DFT results

At the r2SCAN meta-GGA level, Nb2Ti3Sb [C222, No. 21] (remark: the magnetic order is undecided) shows a magnetic moment of 0.00 Bohr magnetons per atom.

According to r2SCAN meta-GGA, Ca4SiO2 [P4/nmm, No. 129] has a magnetic moment of 0.00 Bohr magnetons per atom.